First-principles data

Q: What does RPBE//rev-vdW-DF2 give for Ir(MeCp)(cod) adsorbed on Ir(111) precovered with 5.6 NH per nm² (1.61 nm² cell, cod: 1,5-cyclooctadiene) (remark: the same calculation in rev-vdW-DF2 missed its lab check on clean surfaces; the layer has a lower arrangement that the search missed; the search may have missed a lower arrangement of the layer; it binds differently on the clean surface)?
A: The ΔE_ads relative to the clean surface (positive = weaker adsorption) is -0.09 eV.

Task: estimate the rev-vdW-DF2 result for N2O adsorbed on Ru(0001) precovered with 1.3 hfac per nm² (1.59 nm² cell, hfac: hexafluoroacetylacetonate) (remark: this method missed its lab check on clean surfaces; an adsorbed state may be short-lived; the clean surface's cell may differ in width).
Answer: ΔE_ads relative to the clean surface (positive = weaker adsorption) 0.05 eV

Q: What does RPBE//rev-vdW-DF2 give for NH2 adsorbed on Rh(111) precovered with 1.9 acac per nm² (1.57 nm² cell, acac: acetylacetonate) (remark: the same calculation in rev-vdW-DF2 missed its lab check on clean surfaces; the clean surface's cell may differ in width)?
A: The ΔE_ads relative to the clean surface (positive = weaker adsorption) is 0.06 eV.

Task: estimate the r²SCAN+rVV10//rev-vdW-DF2 result for MoF6 on C2H5-precovered Mo(110) (3.6 C2H5/nm²) (periodic surface cell of 1.12 square nanometres) (remark: the same calculation in rev-vdW-DF2 missed its lab check on clean surfaces; the layer rearranges into a higher form than its reference, and a lower one may exist; it binds differently on the clean surface).
Answer: ΔE_ads relative to the clean surface (positive = weaker adsorption) -0.43 eV

Task: estimate the optB88-vdW//rev-vdW-DF2 result for Al(CH3)2Cl adsorbed on Al-terminated θ-CuAl2(001) precovered with 2.2 acac per nm² (1.83 nm² cell, acac: acetylacetonate) (remark: the same calculation in rev-vdW-DF2 missed its lab check on clean surfaces; the surface itself rearranges; the layer has a lower arrangement that the search missed; the clean surface's cell may differ in width; it binds differently on the clean surface).
Answer: ΔE_ads relative to the clean surface (positive = weaker adsorption) -0.41 eV